DFT results

When orthorhombic Cs2ThAs2 (Ibam) is calculated with r2SCAN+rVV10, the mass per unit volume is 4.75 g/cm³, the energy above the convex hull of competing phases is 139 meV per atom and the cohesive energy (E_coh) is 3.65 eV atom⁻¹. We ran r2SCAN meta-GGA on orthorhombic LiGeIrO4 (Imma) and found that its mass per unit volume is 7.42 g/cm³, its energy above the convex hull of competing phases is 50 meV per atom and its cohesive energy (E_coh) is 4.98 eV atom⁻¹. We ran GGA-PBE on Cs2AgVTe4 (Fddd) and found that its calculated direct band gap is 0.66 eV. As measured, BaAl2S4 (cubic, Pa-3) has a band gap of 4.1 eV. When orthorhombic BaAl2S4 (Cccm) is calculated with GGA-PBE, the calculated E_g is 3.83 eV. When Li7SbS2 (P3m1) is calculated with r2SCAN meta-GGA, the volume per atom is 17.0 Å³/atom. We ran r2SCAN meta-GGA on orthorhombic CsMnFe2F9 (Cmmm) and found that its mass per unit volume is 4.04 g/cm³, its energy above the convex hull of competing phases is 1 meV per atom, its cohesive energy (E_coh) is 4.43 eV atom⁻¹ and its N(E_F) is 0.15 per eV per atom. When cubic Sr2CuH6 (Fm-3m) is calculated with r2SCAN meta-GGA, the largest site-resolved magnetic moment is 0.25 μB, the saturation magnetisation μ_0M_s is 0.00 T, the abs(P(E_F)) is 0.0 % and the energy by which FM order is favored over the best competing order is -7 meV per magnetic atom. We ran HSE06 hybrid DFT on PbZnInF7 (P1) and found that its net magnetic moment μ is 0.00 μ_B/atom. We ran r2SCAN+rVV10 on tetragonal K5Te3 (I4/m) and found that its mass per unit volume is 3.25 g/cm³, its energy above the convex hull of competing phases is -20 meV per atom and its cohesive energy (E_coh) is 2.69 eV atom⁻¹. We ran r2SCAN+rVV10 on hexagonal Li2ReI6 (P-62m) and found that its formation energy from the elements is -0.57 eV atom⁻¹. When orthorhombic CaRe2O7 (Cmc21) is calculated with r2SCAN meta-GGA, the mass per unit volume is 7.03 g/cm³, the energy above the convex hull of competing phases is 109 meV per atom and the cohesive energy (E_coh) is 5.74 eV atom⁻¹. We ran r2SCAN meta-GGA on FeO2 (P42/mnm) (no spin) and found that its mass per unit volume is 5.70 g/cm³, its cohesive energy (E_coh) is 4.67 eV atom⁻¹ and its N(E_F) is 0.545 per eV per atom. When LaCmBr6 (R3) is calculated with r2SCAN+rVV10, the formation energy from the elements is -2.09 eV atom⁻¹. We ran HSE06 hybrid DFT on La2SeS2 (Pnma) and found that its volume per atom is 26.0 Å³/atom. When rhombohedral BaMgTi2O6 (R3) is calculated with HSE06 hybrid DFT, the calculated direct band gap is 4.79 eV. When monoclinic SrCrTeO6 (Cc) is calculated with r2SCAN+U, the calculated direct band gap is 1.20 eV. When cubic Ba2P (Fd-3m) is calculated with r2SCAN+rVV10, the net magnetic moment μ is 0.00 μ_B/atom. We ran r2SCAN meta-GGA on orthorhombic RbLuAlF7 (Cmcm) and found that its mass per unit volume is 5.07 g/cm³, its energy above the convex hull of competing phases is 105 meV per atom and its cohesive energy (E_coh) is 5.33 eV atom⁻¹. We ran r2SCAN+U on monoclinic NiF3 (P21/c) and found that its mass per unit volume is 4.37 g/cm³ and its energy above the convex hull of competing phases is 25 meV per atom. We ran r2SCAN meta-GGA on TaIrGe (Pnma) and found that its mass per unit volume is 15.51 g/cm³, its energy above the convex hull of competing phases is 304 meV per atom, its cohesive energy (E_coh) is 6.72 eV atom⁻¹ and its N(E_F) is 0.48 per eV per atom. We ran r2SCAN meta-GGA on Pt3B2 (P63/mmc) (no spin) and found that its formation energy from the elements is -0.19 eV atom⁻¹. Measurements on TcCl4 (Pbca) find a density of 3.3 g/cm³. When orthorhombic TcCl4 (Cmce) is calculated with r2SCAN+rVV10, the mass per unit volume is 3.48 g/cm³, the energy above the convex hull of competing phases is 61 meV per atom and the cohesive energy (E_coh) is 3.36 eV atom⁻¹. When hexagonal NaIr3B2 (P6/mmm) is calculated with r2SCAN meta-GGA, the volume per atom is 13.0 Å³/atom. When tetragonal Pt5CuGa2 (I4/mmm) is calculated with r2SCAN meta-GGA, the K_0 is 227 GPa. When trigonal Li2GeC3Br4 (P3m1) is calculated with r2SCAN+rVV10, the volume per atom is 21.7 Å³/atom. When rhombohedral CrGe3Te2 (R-3m) is calculated with r2SCAN+rVV10, the formation energy from the elements is -0.17 eV atom⁻¹. We ran GGA-PBE on rhombohedral NaBiF6 (R-3) and found that its shear modulus μ is 6.2 GPa and its Young's modulus E is 13 GPa. We ran r2SCAN meta-GGA on cubic AuCdSn (F-43m) and found that its calculated E_g is 0.00 eV. We ran a learned potential, on a structure that the potential relaxed and DFT didn't on monoclinic Sm4Mg14Ru3Cd3 (Pm) and found that its equilibrium volume V_0 from ML force field relaxation only (no DFT relaxation) is 22.31 Å³/atom, its energy of formation ΔE_f from a machine-learned interatomic potential at the geometry optimized with that potential rather than DFT is -0.117 eV atom⁻¹ and its machine-learned force field energy above the hull of competing phases (MLFF-optimised geometry, not optimised by DFT) is 27 meV per atom. We ran r2SCAN meta-GGA on monoclinic AgMnF4 (P21/c) and found that its calculated direct band gap is 1.52 eV. We ran r2SCAN+rVV10 on hexagonal CsScI3 (P63/mmc) and found that its formation energy from the elements is -1.50 eV atom⁻¹. We ran r2SCAN meta-GGA on cubic ScRuRhSb (F-43m) (NM calculation) and found that its formation energy from the elements is -0.68 eV atom⁻¹.